Computed values

## clean Cu(111), Ni atom (in C3NiO3; bonded to 3 C, and to 3 Cu of the surface) of the adsorbed product of the step Ni(CO)4 → Ni(CO)3* + CO*, 1.14 nm⁻² coverage
r2SCAN+rVV10 results
remark: the product may have lower forms
Ni-C bond distance: 1.78 angstrom
shortest adsorbate–surface Ni–Cu distance: 2.47 angstrom
d_max(Ni–Cu_surf): 2.48 angstrom
z − z(top heavy atom of the adsorbate-free surface): 2.0 angstrom